DFT-r2SCAN run on LiZrCu4 (space group F-43m) finished: average volume per atom = 13.8 Å³/atom
DFT-PBEsol run on monoclinic rubidium strontium tin selenide (Rb2SrSn2Se4) (space group C2/m), (010) slab, slab thickness = 6.3 Å finished: calculated minimum direct band gap = 1.579 eV
r2SCAN+rVV10 run on body-centered cubic Sr finished: mean density of states in a window of roughly ±0.2 eV centred on EF = 1.566 states/eV per atom, mean Fermi velocity ⟨vF⟩ = 2.869 10⁵ m/s
DFT-PBEsol run on trigonal cesium tin chloride (Cs2SnCl6) (space group P-3m1) finished: B0 = 10 GPa
DFT-HSE06 run on trigonal KRuTeO6 (space group P312) (remark: not the ground state) finished: maximum site-projected spin moment = 1.804 μ_B
DFT-r2SCAN run on Sc4PdZnGa2 (space group R-3m), (11-20) surface, 7.0 Å film finished: mean density of states in a window of roughly ±0.2 eV centred on EF = 0.730 states/eV per atom
DFT-PBEsol run on orthorhombic platinum palladium germanide (Pt2PdGe) (space group Fmmm), neutral palladium vacancy, 32-atom cell, chemical potentials of the pure elements finished: ΔEf = 1.16 eV
DFT-PBEsol run on CaCo2Si2N (space group I4/mmm), (100) surface, 3.7 Å film finished: magnetic moment = 0.19 Bohr magnetons per atom
DFT-PBEsol run on YRh4Ga6 (space group P-6m2), Pt substituting for Rh (9-fold site), 1 in 12 finished: mean density of states in a window of roughly ±0.4 eV centred on EF = 0.387 states/eV per atom
PET-OMat-S (machine-learned potential) run on hexagonal intermetallic Ti2CoGa3 (space group P6_3/mmc) finished: B0 = 132 GPa
rVV10 run on GeAs2Te4 (space group R-3m), Rh substituting for Te (3-fold site), 1 in 16 finished: calculated HOMO-LUMO gap = 0.000 eV
DFT-HSE06 run on orthorhombic intermetallic YPd3Au4 (space group Immm), (100) slab, slab thickness = 7.9 Å finished: mean density of states in a window of roughly ±0.2 eV centred on EF = 0.281 states/eV per atom
HISS run on vanadium manganese telluride (VMn3Te8), neutral vanadium-on-manganese antisite in a sheet, supercell of 36 atoms (remark: doubtful: the moment doesn't fit the electron count, so bands are partly filled on this k-mesh) finished: net spin magnetization integrated over the cell = 29.01 μ_B, maximum site-projected spin moment = 4.096 μ_B
PBEsol+D3 run on hexagonal InAl2P2As (space group P6_3mc), (10-10) slab, slab thickness = 10.4 Å (remark: doubtful: it includes the strain energy of another functional's geometry) finished: surface energy = 0.77 J m⁻²
DFT-HSE06 run on Bi2S3 (space group P31c) finished: calculated bandgap energy = 1.15 eV [lab value: Bi2S3 (phase not stated): band gap 1.3 eV (direct, approximate)]
BLYP run on rhombohedral intermetallic Fe3Ga2 (space group R-3m) finished: magnetic moment = 1.25 Bohr magnetons per atom
SOGGA run on cubic PtGeTe (space group P2_13), neutral native germanium interstitial, 24-atom cell, chemical potentials of the pure elements (remark: doubtful: it includes the strain energy of another functional's geometry) finished: ΔEf = 2.56 eV
DFT-PBEsol run on Zr3Pd2Zn (space group P4mm), In substituting for Pd (13-fold site), 1 in 8 finished: mean density of states in a window of roughly ±0.4 eV centred on EF = 0.737 states/eV per atom
DFT-r2SCAN run on tetragonal yttrium vanadium germanide (YVGe) (space group P4/nmm), (100) slab, slab thickness = 5.8 Å (remark: doubtful) finished: surface energy = 1.66 J m⁻²
HSEsol run on rhombohedral gold tin antimonide (AuSn2Sb) (space group R-3m), (10-10) slab, slab thickness = 7.3 Å finished: WF = 4.40 eV
MACE-MPA-0 (machine-learned potential) run on Sn2Pb2HgSe5 (space group Cm) (remark: doubtful: the cell and its end members may not have kept one structure) finished: formation energy referenced to the C2/m phases of Sn4HgSe5 and Pb4HgSe5 = -0.168 meV atom⁻¹
DFT-r2SCAN run on monoclinic cobalt manganese sulfide (CoMnS3) (space group P2_1/m), (100) slab, slab thickness = 11.3 Å (remark: doubtful) finished: WF = 5.59 eV
DFT-r2SCAN run on monoclinic Pb3Sn2S3Se2 (space group Cm), arsenic at the selenium position (next to 6 Pb), substitution level 1/6 (remark: doubtful: the cells may differ in a second way, such as a distortion that only some of them made, so their differences needn't come from the stated change) finished: lattice constant a = 7.445 Å, unit-cell parameter b = 4.228 Å, c-axis length = 17.41 Å, relative change in mean atomic volume = 0.771 %
PET-OMat-S (machine-learned potential) run on orthorhombic intermetallic Ni3Fe2Cu3 (space group Cmmm) finished: G_VRH = 64.24 GPa, VRH-averaged elastic modulus E = 170.0 GPa, Γ-point frequency of the computational cell's topmost phonon branch = 270.4 cm-1, Poisson's ratio νH in the Hill approximation = 0.323, polycrystalline longitudinal sound velocity = 5.324 km s⁻¹, vt (polycrystal) = 2.722 km s⁻¹